Calculated properties

Formula & Space group & System & Functional & Result \\
\hline
brown phase BaNd$_2$CuO$_5$ & - & - & r²SCAN & mean phonon frequency (Ba) 95 cm-1; mean phonon frequency (Nd) 149 cm-1; mean phonon frequency (Cu) 232 cm-1; mean phonon frequency (O) 357 cm-1 \\
Zn2SnGeAs4 & I-4 & at 600 K & r²SCAN & lattice thermal conductivity within one 100 nm grain (a) 3.8 W/(m K); lattice thermal conductivity within one 100 nm grain (b) 3.8 W/(m K); lattice thermal conductivity within one 100 nm grain (c) 3.7 W/(m K) \\